First-principles data

Calculations on the (110) surface of Y3Au2Ga in P4/mmm (7.5 Å film) with SG4 yield a work function of 3.36 eV. Calculations on monoclinic Ba3STeSe in No. 10 with HSE yield a calculated band gap of 2.55 eV. Calculations on the (100) surface of ScFeC2 in P4/nmm (8.3 Å film) with r²SCAN yield a surface energy of 1.94 J/m². Calculations on the (010) facet of orthorhombic In<sub>4</sub>PdIrBa<sub>2</sub> in No. 38 (4.5 Å thick) with HSE (remark: doubtful: it includes the strain energy of another functional's geometry) yield a surface energy of 0.80 J/m². With TASK, we obtain for the (110) facet of tetragonal CuMnZr<sub>2</sub> in No. 123 (9.0 Å thick) a work function of 3.64 eV. Calculations on the V<sub>Te</sub><sup>×</sup> defect (site 3 of 3) in trigonal Mo<sub>2</sub>W<sub>2</sub>S<sub>5</sub>Te<sub>3</sub> in No. 156 (48-atom supercell, referenced to the pure elements) with r²SCAN (remark: doubtful: it includes the strain energy of another functional's geometry) yield a formation energy of 1.67 eV. Calculations on the V<sub>Hf</sub><sup>×</sup> defect in tetragonal Ga<sub>2</sub>Co<sub>2</sub>Ir<sub>2</sub>FeHf in No. 115 (32-atom supercell, referenced to the pure elements) with r²SCAN (remark: doubtful: it includes the strain energy of another functional's geometry) yield a formation energy of 2.75 eV. With HSE, we obtain for the (100) surface of Fe3Pt in I4/mmm (9.1 Å film) (remark: doubtful: the run may have ended in a false, metastable or unconverged electronic or spin state) a work function of 4.36 eV.